When Ti_C in 4H-carborundum in #186 (4H polytype, hexagonal (h) C site, charge +2, Ti relaxed off the site, like an interstitial beside a vacancy, no free-carrier scattering, averaged over directions) is calculated with r2SCAN + T-matrix and Boltzmann transport (remark: this method missed its lab check on dopants that give free carriers; the defect's scattering is probably a little low), the lattice thermal conductivity (LTC) with 1 × 10^17 defects/cm^3 at T = 300 K is 426 W/m·K, the κL at 300 K with 1 × 10¹⁸ defects/cm³ is 408 W/m·K, the lattice thermal conductivity at 300 K for a defect concentration of 1 × 10¹⁹ cm⁻³ is 312 W/m·K and the κL at 300 K with 1 × 10²⁰ defects/cm³ is 157 W/m·K.